Calculated properties

amorphous InGaZnO4 (a-InGaZnO4), O atom (bonded to 2 In, 1 Ga and 1 Zn at 1.85 to 2.55 Å), no defects, quench #3 / r2SCAN with semicore states (remark: such values missed their lab check; a learned potential made the glass) / quadrupole coupling C_Q of ¹⁷O: 2.85 MHz
[Ce(HO2)3(H2O)3] in water, roughly tricapped trigonal prismatic, doublet, ligand bound by 3 O and 3 OH, protonated at coordinated O ×3; ligand, in any protonation state: peroxide / B3LYP-D4/C-PCM with 12 explicit outer waters / mean bond length from Ce to the ligand's O: 2.432 Å / mean bond length from Ce to the ligand's OH: 2.594 Å / mean bond length from Ce to water: 2.629 Å / number of hydrogen bonds donated to the outer waters: 9 / number of hydrogen bonds accepted from the outer waters: 9
gaseous BMe2(NH3), name: amminedimethylboron / ωB97M-V//ωB97X-D3(BJ) (remark: not checked against measurements; the ion is at best metastable; a dipole-bound anion wouldn't show in this basis) / adiabatic electron affinity (the anion is in loosely held pieces): -0.41 eV
quartz (silica) (P3221), Au-on-Si substitution, charge +1, spin 1, about C1 symmetry, nucleus: O with 2 Si at 1.60 to 1.63 Å, 4.17 Å from the atom with the most spin / DD-PBE0 on HSE06 geometries / isotropic ¹⁷O hyperfine coupling a: -0.61 MHz / axial ¹⁷O hyperfine coupling b (A∥ = a + 2b): -4.31 MHz / quadrupole coupling eQVzz/h of ¹⁷O: -4.79 MHz / net spin on the atom (in its Voronoi cell): 0.044 electrons
formation of solid molybdenum from MoF5(g) and 5 SiH(CH3)3(g) with release of 5 SiF(CH3)3(g) and 5/2 H2(g) / optB88-vdW//rev-vdW-DF2 (remark: this method missed its lab check, putting depositions too far uphill) / electronic reaction energy: -6.19 eV / reaction free energy with each gas at 1 bar (200 °C): -6.81 eV / reaction free energy with each gas at 1 bar (300 °C): -6.93 eV / reaction free energy with each gas at 1 bar (400 °C): -7.05 eV
amorphous Ta3N5, reaction Ta-N + H2O → Ta-OH + H-N of one molecule with one Ta-N bond, lowest found in a search over such bonds / rev-vdW-DF2 on r2SCAN+rVV10 geometries (remark: barely checked against measurements; a learned potential made the glass; probably about 0.2 eV too low, to judge by coupled cluster on molecules; the search is unsure in glasses with a metal; the molecule may have easier ways to react; the attacked bond doesn't fully break) / transition-state energy (relative to the free gas and the empty glass): -0.23 eV
O vacancy in amorphous In–Ga–Zn–O with a cation ratio In:Ga:Zn of 3:1:1, O coordination 2 In + 2 Zn, mean of 7 sites / HSE06 (remark: a learned potential made the glass; not checked against measurements) / lowest single-hop barrier (charge +2, the vacancy moves): 0.64 eV
substrate-free Hf0.5Zr0.5O2 film 8 cation layers thick, cut parallel to the (110) plane of the monoclinic P21/c crystal, alternating planes of hafnium and zirconium, uptake of 5 H2O per 38 Å² cell on each face / r2SCAN+rVV10 (remark: not checked against measurements; some molecules are loosely bound and turn easily; sensitive to the arrangement of H) / change from the bulk in the spacing between cation layers 1 and 2 (counted from the face with the higher vacuum level): 2.0 % / change from the bulk in the spacing between cation layers 2 and 3 (counted from the face with the higher vacuum level): -1.2 % / change from the bulk in the spacing between cation layers 3 and 4 (counted from the face with the higher vacuum level): 1.6 % / change from the bulk in the spacing between cation layers 4 and 5 (counted from the face with the higher vacuum level): -0.7 % / change from the bulk in the spacing between cation layers 5 and 6 (counted from the face with the higher vacuum level): 1.6 % / change from the bulk in the spacing between cation layers 6 and 7 (counted from the face with the higher vacuum level): -1.6 %
monoclinic zirconium dioxide, complex of an Al-on-Zr substitution and a missing O atom, q = +1, 3-fold coordinated O site, host O–Zr bond lengths 2.05–2.16 Å / r2SCAN (remark: such values missed their lab check) / initial-state O 1s binding-energy shift from the perfect crystal (one atom 1.8 Å from the defect's centre): 0.19 eV / initial-state O 1s binding-energy shift from the perfect crystal (one atom 2.0 Å from the defect's centre): -0.03 eV / initial-state O 1s binding-energy shift from the perfect crystal (one atom 2.2 Å from the defect's centre): 0.01 eV / initial-state O 1s binding-energy shift from the perfect crystal (one atom 2.4 Å from the defect's centre): -0.19 eV / initial-state O 1s binding-energy shift from the perfect crystal (one atom 2.5 Å from the defect's centre): -0.06 eV / initial-state O 1s binding-energy shift from the perfect crystal (one atom 3.1 Å from the defect's centre): 0.18 eV
molybdenum phosphide (P-6m2), freestanding 1.78-nm-thick (11-20)-oriented thin film, 11 monolayers / r2SCAN (remark: magnetic here, unlike the bulk, perhaps spuriously; functionals differ widely on its moments) / largest atomic magnetic moment: 1.38 μB / lowest atomic magnetic moment (negative if opposed to the largest): -0.03 μB / net sum of the atomic magnetic moments (per 22-atom cell): 3.12 μB
the aqueous cleavage of the Si-O bond of Si(OH)3-OSi(OH)3 (a cluster model of SiO2) by water, 2 further explicit waters, in pure water, associative path / ωB97M-V/SMD//B3LYP-D4 (remark: this method missed its lab check; the change with temperature is unreliable) / Gibbs energy barrier at 80 °C (largest rise from the reactants or any minimum reached first): 100.2 kJ/mol / log10 of the Eyring rate per bond in s⁻¹ (80 °C, in pure water): -2.0 / Gibbs energy barrier at 160 °C (largest rise from the reactants or any minimum reached first): 117.5 kJ/mol / log10 of the Eyring rate per bond in s⁻¹ (160 °C, in pure water): -1.2
reaction Ti(N(CH3)2)3(Cp)* + H* → Ti(N(CH3)2)2(Cp)* + HN(CH3)2* on Al-terminated γ-TiAl(110) / harmonic transition-state theory on optB88-vdW//rev-vdW-DF2 (remark: the same calculation in rev-vdW-DF2 missed its lab check on barriers; only an estimate, as no saddle converged) / log10 of the forward rate constant in s⁻¹ (200 °C, per site at unit coverages): -2.0 / log10 of the forward rate constant in s⁻¹ (300 °C, per site at unit coverages): 0.5 / log10 of the forward rate constant in s⁻¹ (400 °C, per site at unit coverages): 2.2 / log10 of the backward rate constant in s⁻¹ (300 °C, per site at unit coverages): -6.9
wurtzite AlN with B on 16.7% of the cation sites, (0001) film at -1% biaxial strain, one quasi-random Al40B8N48 cell, single domain / LDA (remark: not checked against measurements) / piezoelectric constant e31: -0.64 C/m² / piezoelectric constant e15: -0.34 C/m² / piezoelectric constant e31,f of a clamped film: -0.98 C/m²
gas-phase reaction [ScCl3]2 → 2 ScCl3 / CCSD(T)//PBE0-D3(BJ) (remark: not checked against measurements) / dissociation enthalpy at 298 K: 214.5 kJ/mol
rutile TiO2 with 1 Ti replaced by Si in a supercell of 8 formula units, monoclinic Cm structure, constrained to the IrO2 lattice in the (110) film plane / PBEsol (remark: not checked against measurements; for one orientation of the dopants) / lowest zone-center optical phonon (24-atom cell, no LO-TO splitting): 60 cm-1 / highest zone-center optical phonon (24-atom cell, no LO-TO splitting): 854 cm-1
interstitial O in amorphous In-Ga-Zn oxide (In:Ga:Zn = 1:2:1), charge -1, with O bonded to Ga at 1.86 Å, Ga at 1.98 Å, In at 2.39 Å / r2SCAN (remark: a learned potential made the glass; a lower form of another sort isn't counted; the holes would rather be in the valence band) / Bader charge of that O: -1.09 e
gaseous BiPh2, name: diphenylbismuth / binary-encounter-Bethe (BEB) theory on Hartree-Fock orbitals with an ωB97M-V threshold (remark: not checked against measurements) / total electron-impact ionization cross section at 8 eV: 0.303 Å² / total electron-impact ionization cross section at 10 eV: 1.05 Å² / total electron-impact ionization cross section at 12 eV: 3.15 Å² / total electron-impact ionization cross section at 15 eV: 6.48 Å² / total electron-impact ionization cross section at 20 eV: 12.5 Å² / total electron-impact ionization cross section at 30 eV: 21.3 Å²
beta-silicon nitride, complex of a C-on-N substitution and a P-on-Si substitution, charge state +1, total spin 1/2, N site with CN = 3 (avg. N–Si 1.73 Å), point group ≈ Cs / HSE06 / net spin on all the C atoms: 0.71 electrons / net spin on all the N atoms: 0.24 electrons / net spin on all the P atoms: 0.03 electrons / net spin on all the Si atoms: 0.03 electrons
one K atom on free-standing graphene with a hexavacancy (one ring removed), at the highest point of the minimum-energy path through the sheet / r2SCAN+rVV10 / distance from the sheet's mid-plane: 0.00 Å / Bader charge of K: 0.82 e / Hirshfeld moment of K: 0.03 μB / net spin moment: 1 μB / shortest K-C distance: 2.80 Å / deformation energy of the sheet: 0.19 eV
SiH3SiHSiH3 adsorbed on the Ni/Si-terminated NiSi(111) surface / r2SCAN+rVV10//rev-vdW-DF2 (remark: the same calculation in rev-vdW-DF2 missed its lab check) / formation energy (against SiH4(g) and H2(g)): -1.23 eV
initially bare Si(100), with buckled dimers (p(2×2)), after adsorbing 13.5 Br per nm², 1.18 nm² cell / HSE06//r2SCAN+rVV10 (remark: a rebuilt layer, which a real surface needn't reach; r2SCAN+rVV10 missed its lab check on level shifts) / shift of the vacuum level from the unmodified surface (against the potential deep in the slab): 0.64 eV
Co(iPr-DAD)2/SiH3CH3 thermal ALD of CoSi2 on Si-terminated CoSi2(111), doses: 10 Pa for 2 s then 100 Pa for 10 s, with 5 s purges, iPr-dad: 1,4-diisopropyl-1,4-diazabutadiene / a mean-field microkinetic model on r2SCAN+rVV10//rev-vdW-DF2 (worse than guessing on published processes) (remark: this model missed its lab check; growth from the precursor alone may be false; the model has no sink for the precursor's carbon, so any that stays limits growth; no growth of CoSi2, with solid Si3N4 favoured; that may be false, as this functional puts deposition too far uphill; not yet steady) / net Co growth per cycle (300 °C): 0.00 atoms/nm² / net Si growth per cycle (300 °C): 0.00 atoms/nm²
MgO(100), initially unterminated, after 2.8 O/nm² were exchanged for 2 F each, surface unit cell of 1.41 nm² / r2SCAN+rVV10 (remark: a rebuilt layer, which a real surface needn't reach) / shift of the vacuum level from the unmodified surface (against the potential deep in the slab): 0.93 eV
a-InZnO (In:Zn = 1:1), In atom (bonded to 4 O at 2.02 to 2.16 Å), no defects, quench #2 / HSE06 on r2SCAN geometries (remark: such values missed their lab check, which had only other elements; a learned potential made the glass) / quadrupole coupling C_Q of ¹¹⁵In: 301 MHz
initially clean amorphous HfO2 with 0.8 O atoms per nm² each replaced by 2 Cl, reaction O(surface) + 2 HCl(g) → 2 Cl(surface) + H2O(g), surface unit cell of 1.20 nm² / HSE06//r2SCAN+rVV10 (remark: not checked against measurements; one patch of a glass that a learned potential made) / mean reaction energy (from zero up to this coverage): -2.55 eV
reaction MnOCl(g) + e⁻ → MnCl⁻(g) + O(g) / ωB97M-V//ωB97X-D3(BJ) (remark: not checked against measurements; spin-contaminated) / thermochemical threshold energy at 0 K: 2.50 eV
aqueous conversion of [Sr(HPO4)(H2O)7] (square antiprismatic, singlet, ligand bound by 1 phosphoryl O, protonated at phosphoryl O) to [Sr(HPO4)(H2O)6] (pentagonal bipyramidal, singlet, ligand bound by 1 phosphoryl O, protonated at phosphoryl O), balanced by liquid water; ligand, in any protonation state: phosphate / PBE0-D3(BJ)/SMD//B3LYP-D4 with no outer waters (remark: not checked against measurements) / standard Gibbs energy change at 25 °C: 5.4 kJ/mol
H_O (one H on an O site) in amorphous In-Ga-Zn oxide with In:Ga:Zn = 1:1:4, site average / r2SCAN + transition-state theory (remark: a learned potential made the glass; not checked against measurements; in r2SCAN it would probably ionise first at some sites) / log10 of the lowest-barrier hop's rate per second (charge +1, H moves among the metals, at 100 °C): -10.8 / log10 of the lowest-barrier hop's rate per second (charge +1, H moves among the metals, at 250 °C): -3.9 / log10 of the lowest-barrier hop's rate per second (charge +1, H moves among the metals, at 400 °C): -0.1
initially bare Si0.5Ge0.5(100), with buckled dimers (p(2×2)), after adsorbing 16.3 F per nm², reaction 1/2 F2(g) → F(surface), surface unit cell of 1.23 nm² / r2SCAN+rVV10 (remark: this method missed its lab check on metals; a rebuilt layer, which a real surface needn't reach; one random arrangement of the alloy) / mean reaction energy (from zero up to this coverage): -4.36 eV / mean reaction energy (from 13.1 per nm² up to this coverage): -4.19 eV
BH3* → BH2* + H* on Ir(111) precovered with 7.8 F/nm², 1.03 nm² surface supercell / rev-vdW-DF2 (remark: not checked against measurements) / reaction energy (each species adsorbed separately): 0.18 eV
gas-phase dissociation InCl2(OMe)⁻ → InCl2⁻ + OCH3 / ωB97M-V//ωB97X-D3(BJ) (remark: not checked against measurements) / dissociation energy at 0 K: 1.64 eV
4H-silicon carbide, complex of a Cl-on-C substitution and interstitial H, 4H polytype, charge -1, spin 1/2, on the hexagonal site of C, about C1 symmetry, nucleus: Si with 4 C at 1.88 to 1.89 Å, 2.65 Å from the atom with the most spin / PBEsol on HSE06 geometries (remark: the isotropic part lacks core polarization) / isotropic ²⁹Si hyperfine coupling a: -32.8 MHz / axial ²⁹Si hyperfine coupling b (A∥ = a + 2b): -1.26 MHz